DFT results

Crystal; Symmetry; System; Functional; Remark; Result
SrZnSb2; Pnma; r2SCAN structure, axes b < c < a; HSE06 + Boltzmann transport with a constant mean free path; "the same calculation in r2SCAN missed its lab check; without dispersion, so weakly bound layers or chains may lie too far apart; its Fermi surface is small, so slight doping could change this greatly"; "ordinary RH at 295 K (H ∥ a, low-field limit, negative if electron-like) 844 ×10⁻¹⁰ m³/C; ordinary Hall coefficient for B ∥ b and ωcτ ≪ 1 at 295 K (RH < 0 for electrons) -12.2 ×10⁻¹⁰ m³/C; ordinary weak-field Hall coefficient at 295 K with the field along the c axis (negative for electron-like carriers) 45.5 ×10⁻¹⁰ m³/C; ordinary ⟨RH⟩ (295 K, B → 0, orientation average) 292 ×10⁻¹⁰ m³/C"
uncovered Ru(0001) surface; -; etch step CH3Cl(g) → CH3 (on 3 Ru) + Cl (on 3 Ru) (CH3Cl breaking its C-Cl bond), in-plane supercell area: 1.01 nm2; r2SCAN+rVV10; -; "Cl-C separation at the saddle point (bond broken in the reaction) 1.96 Å; minimum possible magnitude of the TS imaginary frequency 411 cm^-1"
an isolated pair of neutral In and Sb atoms; -; lowest electronic state found, spin-unrestricted; scalar-relativistic r2SCAN; -; "net number of unpaired electrons at 0.8 Å 2; net number of unpaired electrons at 1 Å 0.00; net number of unpaired electrons at 1.1 Å 0.00; net number of unpaired electrons at 1.2 Å 0.00; net number of unpaired electrons at 1.3 Å 0.00; net number of unpaired electrons at 1.4 Å 0.00"
4H-SiC(0001), with one OH on each top Si atom; -; reaction O-H* + Ru(EtCp)2 → O-Ru(EtCp)* + EtCpH (Ru(EtCp)2 = bis(ethylcyclopentadienyl)ruthenium), 0.98 nm² cell, gas at 10 Pa; transition-state theory on optB88-vdW//r2SCAN+rVV10; "r2SCAN+rVV10 missed its lab check on sticking probabilities; a higher saddle may lie on the way; crowded by its periodic images; on the hexagonally stacked one of this polytype's two terraces; the saddle covers only part of the step"; "lg(r_net / s⁻¹) per site, competing pathways excluded, T = 150 °C -22.7; lg(r_net / s⁻¹) per site, competing pathways excluded, T = 250 °C -18.7; lg(r_net / s⁻¹) per site, competing pathways excluded, T = 350 °C -16.1; lg(r_net / s⁻¹) per site, competing pathways excluded, T = 450 °C -14.1"
gaseous IrCl(PF3)2; -; name: chlorobis(trifluorophosphine)iridium; ωB97M-V//ωB97X-D3(BJ); -; "energy of the relaxed cation relative to the cation at the neutral geometry -0.46 eV; ΔE_relax (anion, neutral geometry → anion geometry) -0.66 eV"
hexagonal AlPdY; P6̄2m; r2SCAN-optimized geometry; GGA-PBEsol; -; Fermi velocity averaged over the Fermi surface 4.38 ×10⁵ m/s
a free-standing (111) film of 2 cation layers cut from polar orthorhombic (Pca21) HfO2; -; polar axis c, in-plane lattice relaxed, with areas as cut, bare, faces named by its polarization as cut; LDA on r2SCAN+rVV10 geometries; "not checked against measurements; the film left that phase as it relaxed, and what it became depends on the search"; "slab energy in excess of the bulk crystal divided by the total area of both surfaces 1.033 J m-2; energy with respect to the bulk monoclinic (P21/c) phase 772.7 meV per cation; vacuum-level shift on going from the negatively to the positively polarised face 0.00 eV"
amorphous multicomponent oxide with In, Ga and Zn cations in a mole ratio of 1:3:6; -; "O atom (bonded to 1 In, 1 Ga and 2 Zn; 3.20 Å from the defect) at an O vacancy (charge 0; the missing O was bonded to 1 In and 2 Zn; nearest metals Zn at 1.6 Å, Zn at 1.7 Å, In at 1.9 Å, Zn at 3.0 Å and Zn at 3.0 Å)"; HSE06 on r2SCAN geometries; "such values missed their lab check; a learned potential made the glass"; C_Q(¹⁷O) -2.28 MHz
acid dissociation equilibrium [Fe(C₂H₃N₃)(H₂O)₅]³⁺ ⇌ [Fe(C₂H₃N₃)(OH)(H₂O)₄]²⁺ + H⁺ in water; -; ligand, in any protonation state: 1,2,4-triazole; PBE0-D3(BJ)/SMD//B3LYP-D4 with no outer waters and a literature proton hydration energy; "the same calculation in ωB97M-V/SMD missed its lab check; the method's mean absolute error on like measurements is 4.1 log units"; dissociation constant (pKa, 25 °C) -5.7
clean C54-type TiSi₂(001) in comparison with amorphous SiO₂ at a surface OH concentration of 4.1 per nm²; -; "initial uptake of HfCl4 after the inhibitor (dimethylamino)trimethylsilane (100 Pa; a layer with a one-molecule gap in each cell wherever it stays), 10 Pa precursor partial pressure"; transition-state theory on rev-vdW-DF2//r2SCAN+rVV10 (no better than guessing on published processes); "this method missed its lab check on sticking probabilities; first steps on ideal surfaces, not a film's selectivity; one patch of a glass that a learned potential made; the slab has a lower form; this approach missed its lab check on selectivity; uptake on SiO2 may be too high; uptake on TiSi2(001) is rough"; "log10(rate on TiSi₂(001) / rate on SiO₂) at 150 °C 3.1; log10(rate on TiSi₂(001) / rate on SiO₂) at 250 °C 3.4"
OH-terminated amorphous SiO₂ (4.1 OH nm⁻²); -; reaction O-H* + InCp → O-In* + CpH (InCp = (cyclopentadienyl)indium), A = 1.45 nm², P = 10 Pa; transition-state theory on rev-vdW-DF2//r2SCAN+rVV10; "not checked against measurements; one patch of a glass that a learned potential made; the slab has a lower form"; "Arrhenius-form activation energy for release of the gaseous product from the surface at 250 °C 0.43 eV; common logarithm of k_des in s⁻¹ for the volatile product at 250 °C 11.7"
As-site-doped GaAs (F-43m) with 3.4×10²⁰ C atoms per cm³ (1.56% of that sublattice); -; neutral dopants arranged periodically, fixed undoped r2SCAN cell, without spin-orbit interaction; r²SCAN; the same calculation in HSE06 missed its lab check; "increase in the optical gap ΔEg,opt (undoped host, rigid bands, equal hole density) 0.284 eV; plasma effective mass of holes (undoped host, rigid bands, same carrier density) 0.396 mₑ; unscreened free-carrier plasma energy from rigid emptying of the undoped host's valence bands to the same hole concentration 1.09 eV"